Calculated properties

Task: estimate the DFT-PBEsol result for Cd4SSeTe2 [I-42m].
Answer: V/N 30 A^3/atom

Task: estimate the DFT-HSE06 result for RbKPdCl4 [Pmmm, #47].
Answer: calculated electronic band gap 3.3 eV

Q: What does HSEsol give for Rh3Pd3Zn3InGa2 [Cmm2]?
A: The near-Fermi-level density of states (DOS, window half-width ≈ 0.4 eV) is 0.247 states/eV per atom.

Q: What does LDA (VWN) give for SnZnS2 [R3m]?
A: The hole effective mass m_h* harmonically averaged over directions is 0.585 m0.

Task: estimate the DFT-HSE06 result for Sc2Se2Te [Immm, #71] (+1.5% (100) biaxial strain).
Answer: calculated electronic band gap 1.5 eV

Task: estimate the HSE12s result for 1T-NiTe2 [P-3m1, #164].
Answer: near-Fermi-level density of states (DOS, window half-width ≈ 0.2 eV) 0.424 states/eV per atom and mean magnitude of the group velocity on the Fermi surface 6.200 10⁵ m/s

Task: estimate the DFT-PBEsol result for chalcopyrite ZnSiP2 (+1.6% axial strain in the [100] direction).
Answer: lowest optical phonon frequency at Γ (imaginary shown as negative) 100.7 cm⁻¹, average κ_L at room temperature 25.18 W/(m K), phonon thermal conductivity κ_ph in the plane normal to c at room temperature 24.55 W/(m K), lattice thermal conductivity in the c direction at room temperature 26.42 W/(m K) and average lattice thermal conductivity of the isotopically pure crystal at room temperature 26.06 W/(m K)

Task: estimate the optPBE-vdW result for HgZnS2 [Pmn21, #31] (remark: without LO-TO splitting).
Answer: highest optical phonon frequency at Γ 299 cm⁻¹

Task: estimate the DFT-r2SCAN result for AuBiOS [Cmme, #67].
Answer: ΔE_f -0.7 eV/atom

Task: estimate the LDA (VWN) result for B2 CoAl [Pm-3m].
Answer: calculated electronic band gap 0.0 eV
As measured, CoAl (Pm-3m) has a band gap of 0 eV (metallic, no gap).

Task: estimate the evGW0@r²SCAN result for CuAl2AsS2 [I-4m2].
Answer: calculated electronic band gap 1.8 eV

Q: What does AM05 give for Ta2Cu2Si2AsP [P4mm, #99]?
A: The V/N is 14 A^3/atom.